HSE06-D3(BJ)//r2SCAN+rVV10 with a ωB97M-V cluster correction predicts that the etch step (*O)SiF(CH3)2 + HF(g) → *OH + SiF2(CH3)2(g) (HF breaking the last Si-O back bond) on α-cristobalite SiO2(101) with 4.9 single silanols per nm² (1.63 nm² cell) (remark: not checked against measurements) has an adsorption energy before reaction (negative if bound) of -0.64 eV, a reaction energy (from the separated reactants to the separated products) of 0.03 eV, a reaction energy (from the separated reactants to the adsorbed products, before desorption) of -0.47 eV and a desorption energy of the gaseous product of 0.51 eV.